Calculated properties

Formula	Case	Theory	Remark	Result
amorphous Al2O3 with 7.2 OH per nm², carrying the product of Mo(cht)(CO)3 → Mo(cht)(CO)2* + CO	reaction Mo(cht)(CO)2* + H2 → Mo(cht)(CO)(H2)* + CO, A = 1.11 nm² per cell	r2SCAN+rVV10	one patch of a glass that a learned potential made; the slab has a lower form	partial charge of the reacting Mo atom at the transition state from Bader analysis 1.45 e; partial charge of the reacting C atom at the transition state from Bader analysis 1.14 e
a-SiO2 (4.1 OH/nm²)	reaction O-H* + MoCl5 → O-MoCl4* + HCl at a full inhibitor layer of (3-aminopropyl)triethoxysilane (bound by APTES + H* → SiC7H18NO2* + C2H6O; 1.4 per nm²), A = 1.45 nm² per cell	r2SCAN+rVV10	an unconfirmed saddle; one patch of a glass that a learned potential made; the slab has a lower form	partial charge of the reacting Mo atom at the transition state from Bader analysis 2.23 e; partial charge of the reacting Cl atom at the transition state from Bader analysis -0.58 e
Mo(110) (clean surface)	reaction Ru(EtCp)2 → C14H17Ru* + H* (by C-H scission; Ru(EtCp)2 = bis(ethylcyclopentadienyl)ruthenium) at a full inhibitor layer of trimethoxy(propyl)silane (bound by Si(nPr)(OMe)3 → SiC5H13O2* + CH2O* + ½ H2; 2.0 per nm²), less one molecule per cell,, A = 1.54 nm² per cell	r2SCAN+rVV10	-	partial charge of the reacting Mo atom at the transition state from Bader analysis 0.08 e; partial charge of the reacting C atom at the transition state from Bader analysis -0.37 e; partial charge of the reacting H atom at the transition state from Bader analysis -0.15 e
bare W(110)	reaction Mo(NMe2)4 → Mo(NMe2)3* + NMe2* (Mo(NMe2)4 = tetrakis(dimethylamido)molybdenum), 1.13 nm² cell	r2SCAN+rVV10	other bonds change too	partial charge of the reacting Mo atom at the transition state from Bader analysis 1.09 e; partial charge of the reacting N atom at the transition state from Bader analysis -1.16 e
hydroxylated monoclinic HfO2(-111), with 2.3 terminal OH and 2.3 bridging OH per nm²	reaction O-MoO2Cl* + H2O → O-MoO2(OH)* + HCl (co-reactant's ligand exchange; following O-H* + MoO2Cl2 → O-MoO2Cl* + HCl; the grafted Mo is bonded to two O of the surface), 1.31 nm² cell	r2SCAN+rVV10	-	QTAIM (Bader) charge of the reacting Mo atom at the transition state 2.75 e; QTAIM (Bader) charge of the reacting Cl atom at the transition state -0.69 e; QTAIM (Bader) charge of the reacting O atom at the transition state -1.20 e; QTAIM (Bader) charge of the reacting H atom at the transition state 0.59 e
bare Co(0001)	reaction MoOCl4 → MoOCl3* + Cl* (dissociative adsorption), 0.84 nm² cell	r2SCAN+rVV10	-	QTAIM (Bader) charge of the reacting Mo atom at the transition state 1.53 e; QTAIM (Bader) charge of the reacting Cl atom at the transition state -0.56 e
Ru(0001) (clean surface)	reaction MoO2Cl2 → MoOCl2* + O* at a full inhibitor layer of butanethiol (bound by BuSH → C4H9S* + ½ H2; 5.7 per nm²), A = 1.57 nm² per cell	r2SCAN+rVV10	the inhibitors move aside, over an unknown barrier	partial charge of the reacting Mo atom at the transition state from Bader analysis 1.80 e; partial charge of the reacting O atom at the transition state from Bader analysis -0.97 e
Pt(111) (clean surface)	reaction MoCl5 → MoCl4* + Cl* at a full inhibitor layer of aniline (bound by aniline → aniline*; 1.8 per nm²), less one molecule per cell,, A = 1.67 nm² per cell	r2SCAN+rVV10	-	partial charge of the reacting Mo atom at the transition state from Bader analysis 1.69 e; partial charge of the reacting Cl atom at the transition state from Bader analysis -0.50 e
hydroxylated hexagonal La2O3(0001), with 10.0 OH per nm²	reaction O-H* + MoO2Cl2 → O-MoO2Cl* + HCl (first ligand exchange), 1.20 nm² cell	r2SCAN+rVV10	the saddle covers only a later part of the step; the saddle may be that of another motion	QTAIM (Bader) charge of the reacting Mo atom at the transition state 2.56 e; QTAIM (Bader) charge of the reacting Cl atom at the transition state -0.34 e